First-principles data

1. Si16Sb2As36Te9 (space group P-3), nonmagnetic calculation: r²SCAN+rVV10 volume 25.6 Å³/atom
2. Ta2Nd3N6 (space group I4/mmm): r2SCAN meta-GGA volume 14.7 Å³/atom